We ran r2SCAN+rVV10 on the reaction O-H* + InMe3 → O-InMe2* + CH4 (InMe3 = trimethylindium) at a full inhibitor layer of butanethiol (bound by BuSH + OH* → C4H9S* + H2O; 3.3 per nm²), less one molecule per cell, on a-HfO$_{2}$ (6.7 OH/nm²) (surface cell area 1.19 nm²) (remark: one patch of a glass that a learned potential made) and found that its transition-state H–C distance (reacting atoms) is 1.51 Å, its transition-state In–O distance (reacting atoms) is 2.75 Å, its transition-state O–H distance (reacting atoms) is 1.15 Å and its transition-state In–C distance (reacting atoms) is 2.44 Å. We ran r2SCAN+rVV10 on the reaction O-H* + Ru(tmm)(CO)3 → O-Ru(CO)3(tmm·H)* (Ru(tmm)(CO)3 = tricarbonyl(trimethylenemethane)ruthenium) at a full inhibitor layer of 1,3-diisopropylimidazol-2-ylidene (bound by IiPr + H* → C9H17N2*; 0.7 per nm²) on methyl-terminated amorphous SiO$_{2}$ with residual OH (2.8 Si-CH$_{3}$ and 1.4 OH per nm²), a model of SiOCH (surface cell area 1.45 nm²) (remark: one patch of a glass that a learned potential made; the slab may have a lower form) and found that its transition-state H–C distance (reacting atoms) is 1.51 Å, its transition-state Ru–O distance (reacting atoms) is 2.35 Å, its transition-state O–H distance (reacting atoms) is 1.16 Å and its transition-state Ru–C distance (reacting atoms) is 3.27 Å.